orthorhombic CaCl2 (Pnnm, orthorhombic) (-2.4% isotropic strain within the (010) plane) was studied in HSE06@PBE, where its calculated minimum vertical band gap equals 7.105 eV. In the lab, unstrained CaCl2 (Pnnm) shows a band gap of 10.5 eV (single crystal, XPS and quantum yield).
YScSi2O7 (C2, monoclinic) (+3% (010) biaxial strain, out-of-plane dimension fixed) was studied in GW (G0W0@PBEsol), where its calculated minimum vertical band gap equals 7.295 eV.
Mg3CdF8 (Cmmm) (+4.5% uniaxial strain along [100], other dimensions held) was studied in PBE0@PBE, where its calculated minimum vertical band gap equals 8.000 eV.
Within HSE03, GeBiSbTe4 (I-4m2, tetragonal) (remark: doubtful: the step to a band edge, which was taken from another method's bands, may not hold here) is found to have a calculated minimum vertical band gap of 0.223 eV. In the lab, GeBiSbTe4 (trigonal, R-3m) shows a band gap of 0.2 eV.
GaInO3 (R32) (+1.5% uniaxial strain along [0001]) was studied in HSE06@PBE, where its calculated minimum vertical band gap equals 3.286 eV. In experiments on unstrained GaInO3 (β-Ga2O3 type, C2/m), the band gap is 3.3 eV (approximate).
Within DFT (PBE), AlBN2 (P3m1, trigonal) (-1.2% isotropic strain within the (0001) plane) is found to have a calculated minimum vertical band gap of 4.984 eV.
Within DFT (PBE), zinc-blende ZnS (F-43m, cubic) (+2.4% isotropic strain within the (001) plane) is found to have a calculated minimum vertical band gap of 1.820 eV. In experiments on unstrained ZnS (β, F-43m), the band gap is 3.6 eV (0 K).
Within DFT (PBEsol), Ge3Si3N8 (P-6, hexagonal) (-0.75% isotropic strain within the (0001) plane) is found to have a calculated minimum vertical band gap of 3.103 eV.